Simulation summary

[PET-OMAD-S (machine-learned potential)] Nb3O10V [P1, no. 1] (remark: doubtful: the cell and its end members may not have kept one structure): energy of mixing from Nb2O5 and V2O5 in the C2/m structure = 17.99 meV/atom
[LDA+U] NbO5V [P-1, no. 2] (remark: doubtful: it includes the strain energy of another functional's geometry): energy of mixing from Nb2O5 and V2O5 in the C2/m structure = 15.86 meV/atom